Calculated properties

- Cs3TlF6 in P21/c, No. 14: r²SCAN (remark: without LO-TO splitting) top zone-centre optical mode 445 cm-1
- Cs2Li2ZrTe4 in C2/m, No. 12: r²SCAN (remark: without LO-TO splitting) top zone-centre optical mode 354 cm-1